Computed values

r2SCAN+rVV10//rev-vdW-DF2 predicts that CH3CHOH adsorbed on Pt(111) (remark: the same calculation in rev-vdW-DF2 missed its lab check) has a formation energy referenced to gas-phase CH<sub>4</sub>, H<sub>2</sub>O and H<sub>2</sub> of 1.17 eV.

optB88-vdW//rev-vdW-DF2 predicts that CHCCHCHO_ads on rhodium (100) (remark: the same calculation in rev-vdW-DF2 missed its lab check) has a formation energy referenced to gas-phase CH<sub>4</sub>, H<sub>2</sub>O and H<sub>2</sub> of 3.53 eV.

r2SCAN gives Hf-on-Si substitution near the interface between an orthorhombic Hf<sub>0.5</sub>Zr<sub>0.5</sub>O<sub>2</sub>(100) overlayer and amorphous SiO<sub>2</sub> (2.1 Å into the amorphous SiO2 from interface 2, at a site bonded to 4 O, Fermi level at the VBM of orthorhombic Hf0.5Zr0.5O2, against hcp Hf and Si) (remark: one site in one model; includes a wider rearrangement of the stack; not converged with the cell's size; not checked against measurements) a defect formation energy in charge state +1 of -1.92 eV and a defect formation energy in charge state 0 of -0.97 eV.

rev-vdW-DF2 predicts that Rh(cyclo[CCHCHCHCH]) adsorbed on Al/Rh-terminated RhAl(110) precovered with 3.0 Cl per nm² (1.01 nm² cell) (remark: this method missed its lab check on clean surfaces) has an E<sub>f</sub> [reference phases: Rh(s), CH<sub>4</sub>(g), H<sub>2</sub>(g)] of 6.03 eV.

rev-vdW-DF2 gives Zr(cyclo[C(CH2)CHCHCHCH]) adsorbed on Al-terminated D023-ZrAl3(110) (remark: this method missed its lab check) an E<sub>f</sub> [reference phases: Zr(s), CH<sub>4</sub>(g), H<sub>2</sub>(g)] of 4.44 eV.

r2SCAN+rVV10//rev-vdW-DF2 gives CH3CH(CH2)CH3 adsorbed on Al-terminated γ-TiAl(110) precovered with 4.4 Al(CH3) per nm² (periodic surface cell of 1.37 square nanometres) (remark: the same calculation in rev-vdW-DF2 missed its lab check on clean surfaces; the slab's lower magnetic state isn't used) a formation energy relative to CH<sub>4</sub>(g) and H<sub>2</sub>(g) of 2.81 eV and a change in E<sub>ads</sub> with respect to the pristine surface (positive = less strongly bound) of 0.10 eV.

r2SCAN+rVV10 predicts that an extra hydrogen atom in an interstitial position near the boundary between Al<sub>2</sub>O<sub>3</sub> (amorphous) and MoS<sub>2</sub> (monolayer) (1.0 Å into the amorphous Al2O3 from interface 1, bonded to 1 O at charge +1, bonded to 1 S at charge -1, Fermi level at the VBM of monolayer MoS2, against H2 molecules) (remark: one site in one model; not converged with the cell's size; not checked against measurements) has a defect formation energy in charge state +1 of -1.75 eV.

HISS gives a Si vacancy near the interface of Al2O3 on Si(001) (8.6 Å into the Si from interface 1, the upper (001) face of Si against Al2O3, at a site bonded to 4 Si, Fermi level at the VBM of Si, against Si) (remark: one site in one model; the defect moves or rebonds away from this site; not checked against measurements) a defect formation energy in charge state -1 of 5.50 eV.

r2SCAN gives H interstitial near the interfaces of ZrO<sub>2</sub> on SiO<sub>2</sub> on Si(001) (2.4 Å into the amorphous ZrO2 from interface 2, the first interface of SiO2 with ZrO2, bonded to 1 O at charge +1, bonded to 2 Zr at charge -1, Fermi level at the VBM of Si, against H2 molecules) (remark: one site in one model; not checked against measurements) a defect formation energy in charge state -1 of 0.44 eV.

rev-vdW-DF2 predicts that HCOO adsorbed on the Ru(10-15) surface precovered with 8.9 × 10^14 CO/cm² (periodic surface cell of 1.35 square nanometres) (remark: this method missed its lab check on clean surfaces; the search may have missed a lower arrangement of the layer) has a formation energy referenced to gas-phase H<sub>2</sub>O, CH<sub>4</sub> and H<sub>2</sub> of 0.95 eV and a change in E<sub>ads</sub> with respect to the pristine surface (positive = less strongly bound) of 0.90 eV.

RPBE//rev-vdW-DF2 predicts that Ni(PF3) adsorbed on Al-terminated NiAl(100) (remark: the same calculation in rev-vdW-DF2 missed its lab check) has a formation energy w.r.t. Ni(s) + HF(g) + PH<sub>3</sub>(g) + H<sub>2</sub>(g) of -2.71 eV.

rev-vdW-DF2 gives Al(CH3)2Cp adsorbed on Al/Cu-terminated θ-CuAl2(101) (remark: this method missed its lab check) a formation energy (against Al(CH3)2Cp(g)) of -1.23 eV and an E<sub>f</sub> [reference phases: Al(s), CH<sub>4</sub>(g), H<sub>2</sub>(g)] of 5.81 eV.

HSE06 predicts that extra H atom at an interstitial site near the amorphous Al<sub>2</sub>O<sub>3</sub>/amorphous SiO<sub>2</sub> interface (site in a-SiO<sub>2</sub> at 4.3 Å from interface no. 2, bound to 1 O in the +1 state and to 1 Si in the -1 state, Fermi energy at the a-Al<sub>2</sub>O<sub>3</sub> valence band edge, vs. H<sub>2</sub> molecules) (remark: one site in one model; its rebonding leaves an atom further out short of a bond; the H stays a proton, with its electrons on the stack's own atoms; not checked against measurements) has a defect formation energy in charge state 0 of 2.01 eV.

r2SCAN gives an As vacancy near the interface of pseudomorphic In0.5Ga0.5As on InP(001) (6.6 Å into the In0.5Ga0.5As from interface 1, at a site bonded to 2 Ga + 2 In, Fermi level at the VBM of In0.5Ga0.5As, against grey As) (remark: one site in one model; not checked against measurements) a defect formation energy in charge state +3 of 3.29 eV, a defect formation energy in charge state +1 of 2.30 eV, a defect formation energy in charge state 0 of 2.82 eV and a defect formation energy in charge state -2 of 4.14 eV.

rev-vdW-DF2 gives CC(CF3)O adsorbed on Ir(100) (remark: this method missed its lab check) a ΔE<sub>form</sub> (ref. CH<sub>4</sub>(g), H<sub>2</sub>O(g), HF(g), H<sub>2</sub>(g)) of 4.93 eV.

r2SCAN predicts that substitutional Hf on an Ga site near the amorphous HfO<sub>2</sub>/amorphous InGaZnO<sub>4</sub> interface (6.1 Å into the amorphous InGaZnO4 from interface 1, at a site bonded to 4 O, Fermi level at the VBM of amorphous InGaZnO4, against hcp Hf and α-Ga) (remark: one site in one model; not checked against measurements) has a defect formation energy in charge state +1 of -6.02 eV.